First-principles data

Compound  Space group  Case  Theory  Result
WTaSi4(100) surface  Cmmm  4.6 Å thick layer  PBE  average nearest-neighbor distance ⟨d_NN⟩ 2.577 Å; slab thickness d between the centres of the outermost atoms 2.723 Å; minimum atomic pair distance r_min 2.544 Å
TaNbW5Mo  R3m  neutral W on the Ta site, 32 atoms per supercell  rVV10  D(E) averaged from about 0.4 eV below to about 0.4 eV above E_F 0.427 states/eV per atom